According to HSE06 hybrid DFT, Cd2SnPbP3As (space group P1) (keeping the Cd2SnPbP3Sb lattice) has a calculated band gap Eg of 0.15 eV. At the r2SCAN-L level, RuPt (space group P4/mmm) shows a calculated band gap Eg of 0.00 eV.